First-principles data

a monoclinic Al2GaInSb4(010) slab (Cm) (11.0 Å film) was studied in LAK, where its ionisation energy equals 4.82 eV.
Within rev-vdW-DF2, a neutral Si vacancy (next to 2 C) in Si2CGe (Pmm2) (32-atom cell, from the pure elements) (remark: doubtful: it includes the strain energy of another functional's geometry) is found to have a formation energy of 1.24 eV.
monoclinic HfGeSi4N8 (Pm) was studied in optB86b-vdW, where its conduction-band effective mass equals 0.95 m_e.
Within SCAN, a neutral missing Sb atom in rhombohedral BiSnSbSe4 (R3m) (28-atom cell, from the pure elements) (remark: doubtful: it includes the strain energy of another functional's geometry) is found to have a formation energy of 1.21 eV.
Within PBE, cubic Ga7ZnPt4Li4 (Fd-3m) (far pair) (remark: doubtful: it includes the strain energy of another functional's geometry) is found to have a pair interaction energy (negative = attractive) of 0.017 eV.
cubic SnCsI3 was studied in PBEsol, where its lattice parameter a equals 6.160 angstrom, its density ρ equals 4.492 g/cm3, its mean nearest-neighbor separation equals 3.335 angstrom and its mean separation ⟨d⟩ between tin and its 6 closest neighbors equals 3.080 angstrom. As measured, it has a = 6.219 Å (α, cubic perovskite, high-temperature phase, stable above 426 K).
Within LDA, a rhombohedral Cd3MgTe4(11-20) slab (R3m) (6.9 Å film) is found to have a theoretical VBM–CBM gap of 1.81 eV.
a Pt2Mo-type Ni2V(001) slab (Immm) (11.3 Å film) was studied in LDA, where its near-Fermi-level density of states (DOS, window half-width ≈ 0.2 eV) equals 1.167 states/eV per atom.
tetragonal SnMg2SiP4 (I-4) was studied in PBE, where its polycrystalline longitudinal sound velocity equals 6.064 km/s, its shear sound speed (polycrystalline) equals 3.272 km/s and its ΘD (elastic) equals 380.8 K.
As substituting for S in a sheet of WS2 (1 in 24) was studied in PBEsol (remark: doubtful), where its substitution energy E_sub equals 2.29 eV.
A two-dimensional structure of trigonal GaInS2 (P3m1) (3 layers) was studied in PBE+D2 (remark: doubtful), where its ionisation energy equals 5.75 eV.
triclinic Ga2AlIn2As5 (P1) was studied in PBEsol, where its harmonic average of the effective mass of holes over crystal directions equals 0.066 m_e and its mixing energy relative to In2Ga3As5 and In2Al3As5 in the C2 structure equals 1.235 meV per atom.